Computed values

Compound	Case	Functional	Remark	Result
Mo(110) (clean surface)	reaction SiH2(NEt2)2 → C8H21N2Si* + H* (by C-H scission; SiH2(NEt2)2 = bis(diethylamino)silane) at a full inhibitor layer of aniline (bound by aniline → C6H6N* + ½ H2; 2.6 per nm²), 1.54 nm² of surface per supercell	r2SCAN+rVV10	-	QTAIM charge of the reacting C atom at the transition state -0.22 e; QTAIM charge of the reacting H atom at the transition state -0.20 e
gas-phase dissociative electron attachment e⁻ + Si(NMe2)(OMe) → Si(OMe) + NMe2⁻	-	ωB97M-V//ωB97X-D3(BJ)	not checked against measurements	thermodynamic threshold (T = 0 K) 3.53 eV